Computed values

formula	space group	system	functional	typical distance from Ni to the nearest Ni [Å]	typical distance from Ni to the nearest Mo [Å]	typical distance from Mo to the nearest Mo [Å]
Mo	Im-3m	random distribution of Ni on the Mo sublattice, N_defects/N_sites = 3.0/100	GGA-PBEsol	5.29	2.68	2.68